DFT results

Formula	System	Method	Remark	Isotropic hyperfine parameter a of ¹⁸⁹Os [MHz]
c-Si	$\mathrm{Os_{i}}$ center, charge 0, spin 1, about Td symmetry, nucleus: Os with 10 Si at 2.45 to 2.72 Å, part of the defect and with the most spin	PBEsol on HSE06 geometries	transition-metal guests' couplings missed their lab check; much of the isotropic part may be the PAW potential's error; the PAW potential made test molecules' isotropic parts too large; the orbital term is left out, and may be large; the isotropic part lacks core polarization	-60.1